DFT results

formula  space group  system  functional  defect formation enthalpy ΔHf [eV]
Sr₂RuRhO₆  R3̄, no. 148  Hᵢ× center, supercell size: 30 atoms, reference: pure elements  DFT-PBEsol  -0.02